First-principles data

- cuprous chromite (CuCrO2) in R-3m, rhombohedral, (01-12) surface plane: r²SCAN surface energy 1.16 J/m2
- Ir2Au4Be2Al in I4/mmm, tetragonal: r²SCAN density 15.97 g/cm³, energy above competing phases 0 meV/atom, cohesive energy 4.79 eV/atom, states at Fermi level 0.19 per eV per atom
- Na15Al17Se32 in P1, triclinic: r²SCAN density 3.35 g/cm³, energy above competing phases 27 meV/atom, cohesive energy 3.65 eV/atom
- Ac2MgHfTe6 in P21/c, (010) surface, slab: large: r²SCAN+rVV10 adsorption energy of H2O by the try's functional -1.15 eV